DFT results

Sr₂Zn₄In₃Sn (P4̄m2); r2SCAN; resistivity–mean free path product along the worst axis: 27.8 ×10⁻¹⁶ Ω m²
SrPtSb (P6̄m2), Mössbauer hyperfine parameters of 121Sb; r²SCAN+rVV10; site-averaged isomer shift δIS (rel. to InSb): 1.72 mm/s